{"formula": "ordered Mg0.5Zn0.5Pd", "sg": "#123", "xc": "DFT (LDA)", "formation energy [eV per atom]": -0.7}
{"formula": "LiGeNO", "sg": "#160", "xc": "DFT-PBEsol", "shear modulus (Hill average) [GPa]": 61.02, "Young's modulus (Hill average) [GPa]": 153.4, "elastic constant C11 [GPa]": 282.4, "elastic constant C12 [GPa]": 84.20, "elastic constant C13 [GPa]": 31.80}